Simulation summary

[r2SCAN+rVV10] amorphous phase of Ta3N5, reaction Ta-N + HBr → Ta-Br + H-N of one molecule with one Ta-N bond, at one representative 2.04 Å Ta–N bond, attacked Ta coordinated by 5 N, leaving N by 4 Ta at 97°, 98° and 140° to that bond (remark: a learned potential made the glass; other bonds change too; the molecule splits at another bond first; the attacked bond doesn't fully break): ZPVE contribution to the reaction energy ΔEr (w.r.t. the gas-phase reactant and guest-free glass) = 0.15 eV
[r2SCAN+rVV10] MgO(100) at zero adsorbate coverage, ligand transfer O* + PF5 → O-PF4* + F*, which hands F to a top Mg atom (originally bonded to 5 O), 1.41 nm² surface cell (remark: includes a rearrangement of the surface): ΔZPE of reaction (separated reactants → product) = 0.02 eV
[r2SCAN+rVV10] clean (2×2)-reconstructed GaAs(111)B surface, reaction H2S(g) → SH* + H* (dissociative adsorption) at two atoms of one trimer (bare As and bare As), 1.66 nm² surface cell (remark: other bonds change too): ΔZPE of reaction (separated reactants → product) = 0.04 eV
[r2SCAN+rVV10] (10-10) surface of ruthenium carrying 1.1 F per nm² on the terrace, etch step *Ru + *F → RuF(g) (the Ru is an adatom, and takes F from the terrace), 0.92 nm² surface cell (remark: r2SCAN+rVV10's magnetism here may be an artefact; the open-shell product is less sure): ZPVE correction to the reaction energy to the isolated products = -0.04 eV
[r2SCAN+rVV10] β-Si3N4(0001) at a coverage of 6.0 F nm⁻² plus 6.0 NH nm⁻², etch step (*N)2(*NH)SiF + Cl(g) → (*N)2SiClF + *NH• (Cl• breaking the Si-N back bond (to *NH), from the Si side), 1.50 nm² surface cell (remark: other bonds change too; without the halogen atom's spin-orbit coupling): ΔZPE of reaction (separated reactants → product) = -0.01 eV
[r2SCAN+rVV10] mono-H-terminated Ge(111), one H per top-layer Ge, etch step (*Ge)GeHCl2 + H(g) → *Ge• + GeH2Cl2(g) (H• breaking the last Ge-Ge back bond), 1.25 nm² surface cell (remark: its electronic state is in doubt): change in zero-point energy from the separated reactants to the separated products = 0.19 eV
[r2SCAN+rVV10] amorphous phase of Si4O5N2, reaction Si-N + HBr → Si-Br + H-N of one molecule with one Si-N bond, one site chosen for a low-lying TS, d(Si–N) = 1.62 Å, ∠Si–N–Si = 142°, 4 N on the attacked Si, 2 Si on the leaving N (remark: a learned potential made the glass; the attacked bond doesn't fully break): ZPVE contribution to the reaction energy ΔEr (w.r.t. the gas-phase reactant and guest-free glass) = 0.17 eV
[r2SCAN+rVV10] hydroxylated α-Al2O3(0001), with 15.3 bridging OH per nm², etch step *Al + *OH + HF(g) + HF(g) → *Al-F + HF(g) + H2O(g) (HF turning OH into H2O, with a second HF as the proton's relay), 1.37 nm² cell (remark: a surface atom is also pulled from its site): change in zero-point energy from the separated reactants to the separated products = -0.02 eV
[r2SCAN+rVV10] silicon (100)-(2×1) with a single fluorine on each dimer atom, etch step (*Si)2(*SiF)SiF + Cl(g) → (*Si)2SiClF + *SiF• (Cl• breaking the Si-Si dimer bond), 1.18 nm² surface cell (remark: without the halogen atom's spin-orbit coupling): ΔZPE of reaction (separated reactants → product) = 0.03 eV
[r2SCAN+rVV10] Si0.5Ge0.5(100)-(2×1), with one F on each dimer atom, etch step F(g) → F (on its neighbour Ge), with none of the surface's bonds parted (the first reaction of F• near the Ge-Ge back bond of (*Ge)(*Si)GeF2; once the site has reacted with 1 F2), near the site: one Ge atom starts bonded to Si at 2.37, Ge at 2.43, Ge at 2.44, Ge at 2.45 Å, 1.22 nm² cell (remark: its electronic state is in doubt; one random arrangement of the alloy): ΔZPE of reaction (separated reactants → product) = 0.03 eV
[r2SCAN+rVV10] silicon-rich amorphous SiN:H containing 13 at.% hydrogen (modeled as Si52N56H16), reaction Si-Si + NH3 → Si-NH2 + H-Si of one molecule with one Si-Si bond, at one 2.37 Å bond picked as typical, with the attacked Si bonded to 2 N and 2 Si, and the leaving Si to 1 H, 2 N and 1 Si at angles of 100°, 114° and 119° to the bond (remark: the glass is a bond-switching model; other bonds change too): ZPVE contribution to the reaction energy ΔEr (w.r.t. the gas-phase reactant and guest-free glass) = 0.09 eV
[r2SCAN+rVV10] bare AlN(10-10), reaction CBr4(g) → CBr3* + Br* (dissociative adsorption; CBr3 goes to the Al atom and Br to the N atom) at two bonded surface atoms (bare Al and bare N), 1.23 nm² supercell (remark: a much lower form of the product may exist): ΔZPE of reaction from the separated reactants to the product = -0.01 eV